## Co2Ni5Rh5 (C2/m)
r2SCAN + SOC results
orbital moments (spins along [1 0 −0.60], Co): 0.091 μB

## Mn2Te2Se (R-3m)
r2SCAN + SOC results
orbital moments (spins along c, Mn): 0.038 μB
orbital moments (spins along c, Te): 0.045 μB
orbital moments (spins along a, Mn): 0.039 μB
orbital moments (spins along a, Te): 0.053 μB